{"formula": "decomposition of surface-bound MoOCl3 to surface-bound MoOCl2 and Cl on Mo(110) with 14.3 coadsorbed Al atoms per nm²", "case": "1.12 nm² cell", "xc": "rev-vdW-DF2", "TS Mo···Cl distance (bond cleavage) [angstrom]": 3.35, "ν_imag of the transition state (magnitude, slab frozen) [cm^-1]": 48, "net QTAIM charge on the adsorbate in the transition state [e]": -3.38, "ΔZPE‡ (forward) [eV]": -0.02}
{"formula": "Ta_6 cluster on α-cristobalite SiO2(101) (2.4 OSiMe3/nm², 2.4 OH/nm²)", "case": "lowest form found, unreacted with the surface", "xc": "r2SCAN+rVV10", "remark": "this method missed its lab check; an atom lies within the surface; may include a change of the surface itself; rests on an intact structure that is metastable against reacting with the surface", "energy gain per atom on clustering of isolated adatoms (positive if clustering is favorable) [eV]": 4.29, "dissociation energy for loss of one atom as an isolated adatom [eV]": 5.31}
{"formula": "gas-phase dissociative ionization e⁻ + Ag(Me-amd) → Ag⁺ + Me-amd + 2 e⁻", "case": "Me-amd: N,N'-dimethylacetamidinato", "xc": "CCSD(T)//ωB97X-D3(BJ)", "remark": "not checked against measurements", "minimum energy thermochemically required for the reaction at 0 K [eV]": 9.58}
{"formula": "Ge–Si bond cleavage in GeH3-SiH3 (a cluster model of SiGe) by aqueous F⁻ in the presence of NH4⁺", "case": "3 further explicit waters, etchant at 1 mol/L, its parts already together, an alternative to the lowest path found, direct path with no adduct", "xc": "DLPNO-CCSD(T)/CBS//B3LYP-D4 plus ωB97M-V/SMD solvation", "remark": "this method missed its lab check; rough, as a constrained structure stands in for a saddle; ωB97M-V's barriers for Ge and SiGe are far above those from measured etch rates", "largest free energy barrier at 25 °C measured from the reactants or any preceding minimum [kJ mol⁻¹]": 188.3}
{"formula": "amorphous InGaZnO4 with 6.9 OH per nm²", "case": "band of the torsion of OH bonded to Ga (one mode per cell) at the reacting site after the step O-HfCl3* + H2O → O-HfCl2(OH)* + HCl (earlier: HfCl4 binds at O-H and loses Cl as HCl), 1.2 nm² cell", "xc": "r2SCAN+rVV10", "remark": "not checked against measurements; one small patch, and a learned potential made the glass; other bonds also changed, which the equation doesn't show; the product may have lower forms", "integrated IR absorption intensity per cell, polarised along the surface normal [km/mol]": 19}
{"formula": "interstitial F in the Cu(111) subsurface", "case": "the most weakly bound atom of an adsorbed layer of 5.9 F atoms/nm² (3 per cell), with the others left on the surface, most stable site up to 2.15 Å deep", "xc": "rev-vdW-DF2", "remark": "a host atom moved far off its site; metastable, as a structure with another adatom moved lies lower", "vertical position of F above the clean surface's outermost atoms [angstrom]": -0.64, "d_min(F–Cu) [angstrom]": 2.06, "distance of the fluorine atom from the nearest neighboring fluorine atom [angstrom]": 2.47, "shortest distance from this fluorine atom to another fluorine atom of the layer [angstrom]": 2.47, "partial charge on F from Bader analysis [e]": -0.74}
{"formula": "amorphous In-Zn oxide (In:Zn = 1:5)", "case": "O atom (bonded to 1 In and 3 Zn; to 4 Zn without the defect; 1.91 Å from the defect) at interstitial H (charge -1; as a hydroxyl; nearest metals Zn at 2.3 Å, Zn at 2.3 Å, Zn at 2.6 Å, In at 2.6 Å and In at 2.6 Å)", "xc": "r2SCAN", "remark": "such values missed their lab check; a learned potential made the glass; metals trap two of the electrons, and in HSE06 such forms are almost never as stable as charge +1", "electric quadrupole coupling constant C_Q of the O-17 nucleus [MHz]": -2.24, "quadrupolar asymmetry": 0.85}
{"formula": "non-crystalline Hf2Si2O5N2", "case": "reaction Si-N + HBr → Si-Br + H-N of one molecule with one Si-N bond, at one 1.78 Å bond picked for a low transition state, with the attacked Si bonded to 2 O and 2 N, and the leaving N to 1 Si and 3 Hf at angles of 98°, 112° and 136° to the bond", "xc": "transition-state theory on r2SCAN+rVV10", "remark": "not checked against measurements; a learned potential made the glass; other bonds change too; may be several orders of magnitude too high; the search is unsure in glasses with a metal; the highest of 2 saddles; includes the molecule's move from another atom, where it may react more easily; rough, as the saddle's unstable mode wasn't resolved; a higher saddle may lie on the way; no tunnelling or back reaction", "common logarithm of the rate constant in s⁻¹ at T = 25 °C, given a molecule neighboring the bond": -15.0}
{"formula": "gaseous Sb(NCO)3", "case": "name: tris(isocyanato)antimony", "xc": "binary-encounter-Bethe (BEB) theory on Hartree-Fock orbitals with an ωB97M-V threshold", "remark": "this method missed its lab check", "peak electron-impact total ionization cross section (TICS) [Å²]": 14.8}
{"formula": "4H-SiC", "case": "boron dopant on a silicon site complexed with a magnesium dopant on a silicon site, 4H polytype, charge -1, spin 1, on the quasi-cubic site of Si and the quasi-cubic site of Si, about C1 symmetry", "xc": "DD-PBE0 on HSE06 geometries", "remark": "the ground state is unsure", "sum of B atomic spin populations [electrons]": 0.00, "sum of C atomic spin populations [electrons]": 1.80, "sum of Mg atomic spin populations [electrons]": 0.11, "sum of Si atomic spin populations [electrons]": 0.09}
{"formula": "pristine surface of amorphous HfO2", "case": "surface Hf atom (bonded to 5 O, and to F of the adsorbate; 1.7 Å below the adsorbate-free surface's top heavy atom) beside reacted HF (split into F (on Hf) and H (on O)), coverage 0.84 per nm²", "xc": "HSE06 ΔSCF on r2SCAN+rVV10 geometries", "remark": "its lab check passed, but had no case like this; one small patch, and a learned potential made the glass; its calibration, in a metal, may not carry over; other products may be lower; less sure for a transition metal in a compound", "Hf 4f7/2 BE (vs. E_vac of the adsorbate-free surface, one-point calibration to experiment) [eV]": 22.11}
{"formula": "Si–C bond scission by water in the low-k SiOCH cluster model Si(OH)3–CH3 under aqueous conditions", "case": "6 further explicit waters, in pure water, dissociative path", "xc": "r2SCAN-D4/SMD//B3LYP-D4", "remark": "this method missed its lab check; the change with temperature is unreliable", "log10 of the per-bond transition state theory rate in s⁻¹ at 80 °C in pure H2O": -13.6, "log10 of the per-bond transition state theory rate in s⁻¹ at 160 °C in pure H2O": -10.5}